InGaZnO4 in the amorphous phase, Ga atom (bonded to 5 O; 2.33 Å from the defect) at interstitial H (charge -1; as a hydroxyl; nearest metals Zn at 2.3 Å, Ga at 2.3 Å, In at 2.6 Å, Ga at 2.7 Å and Ga at 3.2 Å) | DFT (r2SCAN) (remark: such values missed their lab check; a learned potential made the glass; it may ionize in a larger cell; metals trap two of the electrons, and in HSE06 such forms are almost never as stable as charge +1; includes a lasting rearrangement of the glass; the sign means little, as η is near 1) | C_Q (e²qQ/h) of ⁷¹Ga: -15.6 MHz | asymmetry parameter η of the electric field gradient tensor: 1